gas-phase oxidative addition of CH3CH2I to RuH2(PF3)3 to form RuH2(C2H5)I(PF3)3 by ωB97X-D3(BJ) → Ru Hirshfeld charge (first reactant) 0.06 e, C–I bond length (reacting bond, second reactant) 2.13 angstrom, Mayer bond order of the reacting C-I bond in the second reactant 1.03, Hirshfeld charge of the reacting C atom in the second reactant -0.08 e